First-principles data

When the reaction Ge2H6(g) → GeH3* + GeH3* (dissociative adsorption) at the two atoms of the upper terrace's last dimer (bare Si and bare Si) on otherwise H-terminated Si(001)-(2×1) with rebonded SB steps (4.73 nm² slab cell) is calculated with r2SCAN+rVV10 (remark: this method missed its lab check on barriers; other bonds change too; the product isn't quite the equation's), the reverse activation energy is 1.35 eV.
We ran rev-vdW-DF2//r2SCAN+rVV10 on the etch step (*O)2SiF2 + ClF3(g) → (*O)SiF3 + *OClF2 (ClF3 breaking the Si-O back bond) on α-quartz SiO2(0001) with 9.7 F per nm² (1.44 nm² cell) (remark: r2SCAN+rVV10 missed its lab check on barriers; a lower path may exist; other bonds change too) and found that its reverse activation energy is 0.58 eV.